{"formula": "4H-silicon carbide", "case": "defect pair of a fluorine interstitial defect and scandium substituting for silicon, 4H polytype, charge -1, spin 1/2, on the quasi-cubic site of Si, about C1 symmetry, nucleus: C with 3 Si at 1.81 to 1.92 Å and 1 Sc at 2.26 Å, with the most spin", "xc": "HSE06", "remark": "this charge is never the stable one", "¹³C Fermi contact term a [MHz]": 60.5, "b(¹³C) (where A∥ = a + 2b) [MHz]": 56.8, "Voronoi spin population of the atom [electrons]": 0.605, "integrated s spin density inside the atomic PAW sphere [electrons]": 0.019, "local p-channel spin population (PAW-sphere projection) [electrons]": 0.320}
{"formula": "Zn_n cluster (n = 2) on a clean wurtzite ZnO(10-10) slab", "case": "most stable horizontal arrangement", "xc": "r2SCAN+rVV10", "shortest Zn-Zn bond length in the cluster [angstrom]": 3.23, "shortest distance to a surface O atom [angstrom]": 2.04, "cluster net charge from Bader analysis [e]": 0.52, "sum of the Hirshfeld spin moments of the cluster atoms [μB]": 0.0, "metal–support adhesion energy of the whole cluster, with the free cluster held in its adsorbed shape (positive if bound) [eV]": 1.97}
{"formula": "ZnO (P63mc) with Nb on 1.39% of the Zn sites (5.9×10²⁰ cm⁻³)", "case": "periodic array of neutral dopants, at the undoped r2SCAN lattice, site symmetry m, no spin-orbit coupling", "xc": "TASK on r2SCAN geometries", "remark": "not checked against measurements; another form is close in energy, and other methods may prefer it", "doping-induced shift of the lowest level of the split valence band edge (majority spin) [eV]": -0.293, "spectral weight of the lowest level of the split valence band edge (majority spin) [%]": 13, "doping-induced valence-band-edge shift ΔEv for the second-lowest split component (majority spin) [eV]": 0.031, "majority-spin spectral weight carried by the second-lowest level arising from the splitting of the valence band maximum (VBM) [%]": 79}
{"formula": "gas-phase dissociation VEt3(OH) → VEt2(OH) + C2H5", "xc": "ωB97M-V//ωB97X-D3(BJ)", "remark": "not checked against measurements", "bond dissociation energy at 0 K [eV]": 1.92}
{"formula": "a 2-atom Bi cluster on bare rutile TiO2(110)", "case": "unreacted with the surface", "xc": "r2SCAN+rVV10", "remark": "this method missed its lab check; depends on the slab's thickness", "energy of the heaped or upright form relative to the flat-lying form [eV]": 0.60}
{"formula": "reaction Ru(dmbd)(CO)3* → Ru(CH3C(CH)C(CH2)CH3)(CO)3* + H* on Ru(10-15) precovered with 11.8 H per nm²", "case": "1.69 nm² cell, dmbd: 2,3-dimethylbutadiene", "xc": "rev-vdW-DF2", "remark": "this method missed its lab check on clean surfaces' barriers", "Ea,app (from the gas-phase reactant) [eV]": -1.97}
{"formula": "non-crystalline In-Ga oxide of metal composition In:Ga = 1:5", "case": "O atom (bonded to 1 In and 2 Ga at 1.81 to 2.08 Å), pristine structure from quench run 8", "xc": "LAK on r2SCAN geometries", "remark": "such values missed their lab check; a learned potential made the glass", "electric quadrupole coupling constant C_Q of the O-17 nucleus [MHz]": 5.72}
{"formula": "α-cristobalite SiO₂(101) surface with 4.9 single silanol groups per nm²", "case": "band of the bend of OH bonded to Hf and Si (mixed with the Si-O stretch of OH bonded to Si; bend of OH bonded to Si; the higher in wavenumber of 2 such; 2 modes per cell) at the reacting site before the step Hf-O-H* + InMe3 → Hf-O-InMe2* + CH4 (earlier: HfCl4 binds at O-H and loses Cl as HCl, then H2O replaces the grafted group's Cl with OH, releasing HCl (three times)), cell covering 1.6 square nanometres", "xc": "r2SCAN+rVV10", "remark": "such values missed their lab check in r2SCAN+rVV10", "intensity-weighted band centre (harmonic) [cm⁻¹]": 1004}
{"formula": "bixbyite In2O3", "sg": "Ia-3", "case": "Rh on In's site, on the In site with 6 O neighbours at a mean 2.18 Å, net spin 2 μB at charge +2 and 1 μB at charge +1", "xc": "r2SCAN", "remark": "such values missed their lab check", "PL FWHM (0 K, electron capture, initial charge +2) [eV]": 0.41}
{"formula": "(100) germanium with a 2×1 dimer reconstruction and every dimer atom singly Br-terminated", "case": "etch step (*Ge)GeBr3 → *GeBr + GeBr2(g) (GeBr2 leaving; once the site has reacted with 2 Br2), computational cell spanning 1.28 nm² in the surface plane", "xc": "HSE06-D3(BJ)//r2SCAN+rVV10", "remark": "r2SCAN+rVV10 missed its lab check on desorption; includes the strain of a crowded layer; may include the relief of strain in an etched pit; other bonds change too", "E_des of the gaseous product [eV]": 0.66}
{"formula": "monoclinic zirconia", "case": "defect pair of a fluorine interstitial defect and chlorine substituting for oxygen, lowest-energy configuration for each charge state", "xc": "DD-r2SCAN", "remark": "not checked against measurements", "relaxation volume in charge state 0 [Å^3]": 7.9, "formation energy sensitivity to equibiaxial tensile strain in the (001) plane for the defect with charge 0, ∂E_form/∂ε [meV/%]": -124, "slope of defect formation energy vs. axial tensile strain, uniaxial stress in the [100] direction, q = 0 [meV/%]": -3}
{"formula": "ZrO₂ (polar orthorhombic Pca2₁) doped with Gd on 12.5% of the cation sublattice and charge-balanced by vacancies on 3.12% of O sites", "case": "one Zr₂₈Gd₄O₆₂ quasi-random supercell as a single-domain (001) film, equibiaxial strain of +2%, Voigt axes set with 1 on the long axis and 3 on the polarization vector counted from the fluorite structure", "xc": "r2SCAN+rVV10", "remark": "a more distorted form of the stress-free polar phase is lower", "clamped-ion term e33^(0) [C m⁻²]": 0.50, "ion-relaxation contribution to e33 [C m⁻²]": -2.33, "clamped-ion component C33 of the elastic tensor [GPa]": 386}
{"formula": "conversion of gaseous Nb((CH₃)₃CN)(N(CH₃)₂)3 and Si₂H₆ into gaseous Nb(SiH₃NC(CH₃)₃)(N(CH₃)₂)3(SiH₃) via addition", "xc": "transition-state theory with Eckart tunneling on ωB97M-V//ωB97X-D3(BJ)", "remark": "not checked against measurements; may be far slower at low pressure", "log10 k at 100 °C (high-pressure limit, k in cm³ molecule⁻¹ s⁻¹)": -28.7, "log10 k at 200 °C (high-pressure limit, k in cm³ molecule⁻¹ s⁻¹)": -26.0, "log10 k at 300 °C (high-pressure limit, k in cm³ molecule⁻¹ s⁻¹)": -24.3, "log10 k at 400 °C (high-pressure limit, k in cm³ molecule⁻¹ s⁻¹)": -23.0}
{"formula": "Ti on Ru's site in amorphous Ru50Zr50", "case": "mean over sites", "xc": "PBEsol on r2SCAN geometries", "remark": "not checked against measurements; a learned potential made the glass; sites were chosen for an easy hop of the host's atom", "energy barrier for hopping into an adjacent Ru vacancy [eV]": 1.28}
{"formula": "Al_Zn-doped Zn₂SnO₄ (P₄₁₂₂) at 12.5% site fraction, 3.1×10²¹ Al/cm³", "case": "periodically repeated neutral dopants, site with 6 O neighbors, r2SCAN lattice constants of the pristine host, no SOC", "xc": "r2SCAN", "remark": "the same calculation in HSE06 missed its lab check", "electron effective mass from the plasma frequency [m_0]": 0.624, "ωp (unscreened) [eV]": 2.61}
{"formula": "trimolybdenum silicide", "sg": "Pm-3n, #223", "case": "vacancy-mediated migration of hafnium, Mo-site substitutional–vacancy pair, vacancy also on the Mo site", "xc": "PBEsol on r2SCAN geometries", "remark": "the same calculation in r2SCAN missed its lab check", "diffusion activation energy at constant vacancy concentration [eV]": 3.07}